First-principles data

TbB6 in Pm-3m; r²SCAN; density of states within about 0.2 eV of the Fermi energy: 1.634 states/eV per atom; spin polarization P close to the Fermi level: -94.89 %; maximum atom-resolved spin moment: 5.647 μ_B
HfScP2 in I41/amd, (110)-oriented surface, t_film = 9.2 Å; optB86b-vdW; density of states within about 0.2 eV of the Fermi energy: 0.364 states/eV per atom
YScAsTe in R3m; PBEsol; density of states within about 0.2 eV of the Fermi energy: 0.527 states/eV per atom; average v_F: 3.625 10⁵ m/s; modulus of rigidity (Hill average): 49.24 GPa; Hill Young's modulus E_H: 121.9 GPa; elastic stiffness c11: 129.2 GPa; elastic stiffness c12: 45.31 GPa
B1 CrN, (001)-oriented surface, t_film = 6.1 Å; r²SCAN (remark: not the ground state); density of states within about 0.2 eV of the Fermi energy: 0.728 states/eV per atom; spin polarization P close to the Fermi level: 97.19 %; maximum atom-resolved spin moment: 3.086 μ_B
Cu4Pd4Mn in I4/mmm; OFR2; density of states within about 0.2 eV of the Fermi energy: 0.389 states/eV per atom; spin polarization P close to the Fermi level: -6.49 %; maximum atom-resolved spin moment: 3.792 μ_B
GeSi3C3Sn in Amm2, (010)-oriented surface, t_film = 6.9 Å; PBEsol (remark: doubtful); density of states within about 0.2 eV of the Fermi energy: 0.410 states/eV per atom
HfSTe in P3m1, sheet, 3 layers; rVV10; density of states within about 0.2 eV of the Fermi energy: 0.235 states/eV per atom
ZnCoMn2, (110)-oriented film, about 8 Å thick, with germanium in place of the outermost zinc; r²SCAN; density of states within about 0.2 eV of the Fermi energy: 0.507 states/eV per atom; spin polarization P close to the Fermi level: 4.89 %; maximum atom-resolved spin moment: 3.672 μ_B
PtIr2, (010)-oriented film, about 12 Å thick, with copper in place of the outermost iridium; HSE06; density of states within about 0.2 eV of the Fermi energy: 0.816 states/eV per atom
Au3Pd4, (001)-oriented film, ≈10-Å-thick layer, film plane {110} in the underlying cubic frame, outermost Pd exchanged for Ag; HSE06; density of states within about 0.2 eV of the Fermi energy: 0.284 states/eV per atom
CuAu2Sc3 in P4/mmm; PBEsol; density of states within about 0.2 eV of the Fermi energy: 0.746 states/eV per atom; modulus of rigidity (Hill average): 41.33 GPa; Hill Young's modulus E_H: 110.2 GPa; elastic stiffness c11: 143.3 GPa; elastic stiffness c12: 95.07 GPa; elastic stiffness c13: 91.01 GPa
RuB in P63/mmc, (10-10)-oriented surface, t_film = 7.4 Å; r²SCAN; density of states within about 0.2 eV of the Fermi energy: 0.447 states/eV per atom
Rh2TaMg in P4/mmm, (110)-oriented surface, t_film = 8.6 Å; r²SCAN; density of states within about 0.2 eV of the Fermi energy: 0.547 states/eV per atom
NiTiHfSi3 in Amm2, (010)-oriented surface, t_film = 3.7 Å; PBEsol+SOC; density of states within about 0.2 eV of the Fermi energy: 0.774 states/eV per atom; maximum atom-resolved spin moment: 0.854 μ_B; magnitude of the largest atomic orbital magnetic moment: 0.019 μ_B
Sc6Se5S in C2/m, (010)-oriented surface, t_film = 17.1 Å; LDA; density of states within about 0.2 eV of the Fermi energy: 0.338 states/eV per atom
Ru2WSi, (110)-oriented film, roughly 8 angstroms thick, using the ordered phase's crystallographic axes, outermost ruthenium atoms replaced by cobalt; HSE06; density of states within about 0.2 eV of the Fermi energy: 0.401 states/eV per atom